Calculations on cubic ZnY2O4 in Fd-3m with r²SCAN yield a volume per atom of 14.2 A^3/atom.